Computed values

Within r2SCAN+rVV10, the band of the bend of OH bonded to two Al (the highest in wavenumber of 3 such; 3 modes per cell) at the reacting site before the step O-H* + Si(nPr)Cl3 → O-Si(nPr)Cl2* + HCl on surface-hydroxylated α-Al2O3(0001) with bridge-bonded OH at an areal density of 15.3 nm⁻² (1.4 nm² cell) (remark: such values missed their lab check in r2SCAN+rVV10) is found to have a harmonic band position averaged over modes with intensities as weights of 923 cm^-1 and a harmonic frequency ω of the deuterated analog (D for H) of 692 cm^-1.
The Ga_Si–Ga_Si complex in low quartz (silica) (in its lowest form at each charge) was studied in DFT-r2SCAN (remark: the pair may not be bound; not checked against measurements), where its (-/2-) charge transition level above the VBM equals 2.49 eV, its d(ET − EV)/dp, -1/-2 level equals -8 meV/GPa and its pressure coefficient of EC − ε(-1/-2) equals 101 meV/GPa.
Within DFT-r2SCAN, an ordered alloy formed by replacing 1 out of every 8 In atoms with Mn in indium phosphide [F-43m] (neutral In7MnP8 cell of symmetry F-43m, in tension along [111], other stresses relaxed) (remark: not checked against measurements; earlier instabilities weren't tested) is found to have a theoretical tensile strength, taken at the first true-stress peak of 13.0 GPa, a nominal tensile strain at the stress maximum of 17.5 % and an ideal tensile strength change (σ_alloy − σ_host)/σ_host of 3.0 %.
The W_Hf–Si_Hf complex in m-hafnium oxide (net spin 0 μB at charge +2 and 1 μB at charge +1) was studied in DFT-HSE06 (remark: such barriers missed their lab check, and real ones can be far lower), where its classical e⁻ capture barrier (CCD curve crossing, q_initial = +2) equals 0.74 eV and its Marcus barrier for conduction-band electron capture by the +2 charge state equals 0.72 eV.
An O atom (bonded to 2 In and 2 Zn at 2.07 to 2.24 Å) in amorphous InZnO_x (In/Zn = 1/2) (defect-free, quenched sample 3) was studied in DFT-r2SCAN (remark: such values missed their lab check; a learned potential made the glass), where its ¹⁷O quadrupole coupling constant (C_Q) equals -1.82 MHz and its quadrupolar asymmetry equals 0.49.
An O atom (bonded to 4 Zn at 1.96 to 2.07 Å) in amorphous GaZnO_x (Ga/Zn = 1/5) (defect-free, quenched sample 4) was studied in HSE06 on r2SCAN geometries (remark: such values missed their lab check; a learned potential made the glass), where its ¹⁷O quadrupole coupling constant (C_Q) equals 1.84 MHz.
Within ωB97M-V/SMD//B3LYP-D4, the intermediate in the aqueous cleavage of the Ge-O bond of GeH(GeH3)2-OH (a cluster model of germanium) by F⁻ (3 further explicit waters, etchant at 1 mol/L, associative path; at this point: adduct) is found to have a Ge-O Wiberg bond order (bond to the leaving group) of 0.58, a charge of the central Ge in Knizia's intrinsic atomic orbital scheme of 0.58 e, an intrinsic atomic orbital (IAO) charge of the departing oxygen of -0.90 e and a Wiberg bond index (WBI) for the new Ge-F bond of 0.18.
An ordered monolayer of the phosphonic acid C12H24F3O3P (R-PO(OH)2 → RPO3H* + ½ H2, R = 12,12,12-trifluorododecyl) on pristine TiN(100) (4.48 molecules per nm², 2 per cell) was studied in optB88-vdW on rev-vdW-DF2 geometries (remark: this kind of calculation missed its lab check; such changes were mostly too negative; noisy by about 0.05 eV), where its work function change upon coating equals 2.34 eV.
a regular Ge-Ge bond with added NH near the interface of nitrided GeO2 on Ge(001) (1.1 Å into the Ge from interface 2) was studied in DFT-HSE06 (remark: one site in one model; shallow levels aren't counted; a lower structure may be missing; the defect moves or rebonds away from this site), where its defect charge stable across the Ge bandgap equals 0.00 e.
molybdenum substituted for silicon at the coincidence interface between silicon-terminated CoSi2(111) and nitrogen-terminated WC-structured TaN(0001) (substituting on the most compressed Si site, one solute atom per 0.86 nm², matched at 7:12 surface cells, rotated by 10.9°, TaN strained by -2.2% and -2.2%) was studied in DFT-r2SCAN (remark: not checked against measurements; an idealized interface, with no sites tried inside the TaN; a lower structure may exist; the clean interface may be only metastable), where its solute binding energy relative to a substitutional site in bulk CoSi2, negative if bound equals -0.63 eV.
Within r2SCAN+rVV10, the reaction N-H* + Al2Me6 → N-Al2Me5* + CH4 (first ligand exchange) on β-Si3N4(0001) with respective NH2 and NH surface densities of 6.0 and 6.0 nm⁻² (1.50 nm² cell) is found to have a Δμ⊥ per cell after the step vs. the surface before it (positive outward, any gas product removed) of -0.37 e Å.
Within HSE06 on r2SCAN+rVV10 geometries, substitutionally V-doped HfS2 (P-3m1, 11.1% of Hf sites, 1.7×10²¹ cm⁻³) (bulk layered crystal, periodic array of neutral dopants, at the undoped r2SCAN+rVV10 lattice, no spin-orbit coupling) (remark: not checked against measurements) is found to have a calculated mean energy of the 2nd-lowest majority-channel V d in-gap level relative to the valence band top of 1.28 eV, a calculated bottom of the second-lowest majority-spin V d level in the gap (above the valence band edge) of 1.20 eV, a calculated top of the second-lowest majority-spin V d level in the gap (above the valence band edge) of 1.30 eV, an occupation of the second-lowest majority-spin V d level in the band gap of 0.0 % and a share on V of the second-lowest majority-spin V d level in the gap of 77 %.
O on C's site with added H near the interface of nitrided SiO2 on the polar faces of 4H-SiC (6.8 Å into the 4H-SiC from interface 1, the Si face, (0001), of 4H-SiC against nitrided SiO2) was studied in HISS (remark: one site in one model; the passivant doesn't stay bonded at the defect; not checked against measurements), where its passivation energy E_pass vs. H2 molecules at EF = Ev + Eg/2 of 4H-SiC (exothermic if negative) equals 0.48 eV.
thermal atomic layer deposition of Rh on the (211) face of rhodium from (η4-buta-1,3-diene)(η5-cyclopentadienyl)rhodium(I) and then O3 (doses: 10 Pa for 2 s then 100 Pa for 10 s, with 5 s purges) was studied in a mean-field microkinetic model on RPBE//rev-vdW-DF2 (worse than guessing on published processes) (remark: this model missed its lab check; every site acts as a step edge in the model; the precursor already loosens a ligand as it lands; the model has no sink for the precursor's carbon, so any that stays limits growth; no sign that the precursor is stable; crowding rests on a rough rule; saturation is unsure, as dense layers rebuild the surface; near this end, the outcome rests on a by-product's vapour pressure, which is very unsure), where its high-temperature end of the ALD window for a scan from 50 to 400 °C equals 400 °C.
Within PBEsol on HSE06 geometries, the Mg_Al–Ca_Al complex in w-aluminum nitride (charge +1, spin 3/2, about Cs symmetry) (remark: a state with opposed spins is lower; the ground state is unsure) is found to have a total spin-up minus spin-down population of the Al atoms of 0.04 electrons, a total spin-up minus spin-down population of the Ca atoms of 0.11 electrons, a total spin-up minus spin-down population of the Mg atoms of 0.01 electrons and a total spin-up minus spin-down population of the N atoms of 2.84 electrons.
The ligand transfer F* + SiCl4 → Cl* + SiFCl3, which hands Cl to the added Ga atom (originally bonded to 6 F) on GaF3(01-12) with one added GaF3 unit (2.01 nm² cell) was studied in rev-vdW-DF2//r2SCAN+rVV10 (remark: r2SCAN+rVV10 missed its lab check on barriers; includes a rearrangement after desorption; the barrier may be largely the molecule's release from another site), where its overall energy barrier, desorption included (largest energy rise from any state to any later state) equals 0.68 eV.
Cleavage fracture on (100) planes in cobalt monosilicide [P213] (B20 structure, cut between atomic planes 1.28 Å apart, with Co and Si outermost on both sides) was studied in DFT-r2SCAN (remark: r2SCAN probably overstates the clean faces' magnetism), where its cleavage stress σ at an opening of 0.15 Å (unrelaxed) equals 21.0 GPa, its cleavage stress σ at an opening of 0.3 Å (unrelaxed) equals 31.5 GPa, its cleavage stress σ at an opening of 0.45 Å (unrelaxed) equals 34.9 GPa, its cleavage stress σ at an opening of 0.49 Å (unrelaxed) equals 35.1 GPa, its cleavage stress σ at an opening of 0.6 Å (unrelaxed) equals 34.2 GPa and its cleavage stress σ at an opening of 0.8 Å (unrelaxed) equals 30.0 GPa.
Within ωB97M-V//r2SCAN+rVV10, the etch reaction 1/2 Cr2O3(s) + 3 HCOOH(g) → Cr(HCOO)3(g) + 1.5 H2O(g) of bulk Cr2O3 [R-3c] (remark: only r2SCAN+rVV10 has a lab check's verdict; the last uptake includes an O atom's return to its site) is found to have an overall ΔE per removed atom of 0.85 eV.
Within transition-state theory with Eckart tunneling on r2SCAN-D4//ωB97X-D3(BJ) (ωB97X-V for some structures), the insertion reaction RuOF4 + SiF2 → RuO(SiF3)F3 in the gas phase (remark: the same calculation in ωB97M-V missed its lab check on rates; overstated, as the saddle lies below the reactants; may be far slower at low pressure) is found to have a log10 of the high-pressure-limit rate constant (cm³ molecule⁻¹ s⁻¹) at 100 °C of -12.4, a log10 of the high-pressure-limit rate constant (cm³ molecule⁻¹ s⁻¹) at 200 °C of -12.8, a log10 of the high-pressure-limit rate constant (cm³ molecule⁻¹ s⁻¹) at 300 °C of -13.0 and a log10 of the high-pressure-limit rate constant (cm³ molecule⁻¹ s⁻¹) at 400 °C of -13.1.
Within r2SCAN + T-matrix and Boltzmann transport, interstitial Al in beta-Ga2O3 [C2/m] (charge +3, no free-carrier scattering, averaged over directions) (remark: this method missed its lab check on dopants that give free carriers; the defect's scattering is probably a little low) is found to have a critical defect concentration for a 10% drop in κL at 300 K of 1.7e+19 cm⁻³ and a critical defect concentration for a 50% drop in κL at 300 K of 2.8e+20 cm⁻³.
the transition state for diffusion of O into the Sc-terminated ScSi(010) surface (axes c < a < b, 1.7 O atoms/nm², between its most stable site up to 2.15 Å deep and that 2.15 to 4.3 Å deep) was studied in rev-vdW-DF2 (remark: run without spin, though it may be magnetic), where its greatest distance moved by a host atom equals 0.33 Å and its deformation energy E_def of the host lattice equals 0.47 eV.
The etch reaction InF3(s) + 2 Hacnac(g) → InF(acnac)2(g) + 2 HF(g) (acnac = 4-iminopent-2-en-2-olate) of InF3 bulk [R-3c] was studied in rev-vdW-DF2//r2SCAN+rVV10 (remark: only r2SCAN+rVV10 has a lab check's verdict), where its overall ΔE per removed atom equals 1.90 eV.
Within DFT-r2SCAN, an O atom (bonded to 2 Ga and 2 Zn; 3.47 Å from the defect) at an O vacancy holding one H (charge +1; as H on metal; the missing O was bonded to 1 Ga and 3 Zn; nearest metals Zn at 1.8 Å, Zn at 1.8 Å, Zn at 2.7 Å, Zn at 2.9 Å and Ga at 2.9 Å) in amorphous In-Ga-Zn oxide (In:Ga:Zn = 1:3:6) (remark: not checked against measurements; a learned potential made the glass; includes a lasting rearrangement of the glass; without the cell's charged background, about 0.2 eV higher per unit of positive charge; with the core hole its sign may differ) is found to have a ΔEB(O 1s, initial state) with respect to the pristine-film O average of 0.58 eV and an initial-state O 1s core-level binding energy shift relative to the same atom in the defect-free structure of -0.14 eV.
Within HSE06 on r2SCAN geometries, an O atom (bonded to 1 Ga and 3 Zn; 3.39 Å from the defect) at an O vacancy (charge +2; the missing O was bonded to 2 Ga and 2 Zn; nearest metals Ga at 2.1 Å, Zn at 2.2 Å, Zn at 2.5 Å, Ga at 2.6 Å and Ga at 3.4 Å) in a-InGaZnO (In:Ga:Zn = 1:2:1) (remark: such values missed their lab check; a learned potential made the glass) is found to have a ¹⁷O quadrupole coupling constant (C_Q) of -3.17 MHz.